Computed values

compound  space group  case  theory  result
monoclinic Li₂Ga₂SiS₆  Cc  -  HSE06  unit-cell edge length a 11.68 Å; cell length b 7.122 Å; lattice parameter c 11.61 Å; density ρ 2.707 g/cm³; mean nearest-neighbour (NN) spacing 2.244 Å; angle between the a and c axes of the conventional cell 108.2 deg
α-NiMoO₄  C2/m  +1.6% (100) biaxial strain  SevenNet-l3i5 (machine-learned potential)  strain energy Es 3.194 meV/atom; mean biaxial stress (tension positive) 2.489 GPa
rhombohedral Pb₄N₂HBr  R3̄m  -  r²SCAN  density ρ 9.404 g/cm³; mean nearest-neighbour (NN) spacing 2.667 Å; unit-cell edge length a 3.751 Å; lattice parameter c 40.76 Å; average distance from the Pb site to its first coordination shell 2.605 Å
tetragonal Ta₂Co₃NiSi₄  P4̄m2  -  PBEsol  formation enthalpy -0.6 eV/atom